{"compound": "Ba5C2F2", "space_group": "P21/m", "method": "r²SCAN", "formation energy [eV per atom]": -1.41}
{"compound": "ZnMo2O5", "space_group": "P-1", "method": "r²SCAN", "formation energy [eV per atom]": -1.93}
{"compound": "UMn2CdO6", "space_group": "R3", "method": "r2SCAN+U", "formation energy [eV per atom]": -2.45}
{"compound": "WSc2N4", "space_group": "P2/c", "method": "r²SCAN", "formation energy [eV per atom]": -1.28}
{"compound": "NiEr2As2", "space_group": "P63/mmc", "method": "r²SCAN", "formation energy [eV per atom]": -1.41}
{"compound": "Al2MgSe4", "space_group": "Pnma", "method": "r2SCAN+rVV10", "formation energy [eV per atom]": -1.15}
{"compound": "RhCu2O2F", "space_group": "P-1", "method": "r²SCAN", "formation energy [eV per atom]": -0.94}
{"compound": "TcReLaKO6", "space_group": "P-6m2", "method": "HSE06", "formation energy [eV per atom]": -2.01}
{"compound": "Hf2Ge", "space_group": "I4/mcm", "method": "r²SCAN", "formation energy [eV per atom]": -0.72}
{"compound": "Sc2MoO6", "space_group": "P212121", "method": "r²SCAN", "formation energy [eV per atom]": -3.07}
{"compound": "Ta2VBi", "space_group": "P-3m1", "method": "r2SCAN+rVV10", "formation energy [eV per atom]": 0.04}
{"compound": "TiGeRuO6", "space_group": "P21", "method": "r²SCAN", "formation energy [eV per atom]": -2.10}
{"compound": "Be4HgSe5", "space_group": "P21", "method": "r2SCAN+rVV10", "formation energy [eV per atom]": -0.77}
{"compound": "Mn3CuLa4P3O4Te", "space_group": "Pmm2", "method": "r²SCAN", "formation energy [eV per atom]": -2.19}
{"compound": "K2CuTiO4", "space_group": "P-4n2", "method": "r2SCAN+rVV10", "formation energy [eV per atom]": -2.11}
{"compound": "BaMg2Te3", "space_group": "Cmcm", "method": "r2SCAN+rVV10", "formation energy [eV per atom]": -1.35}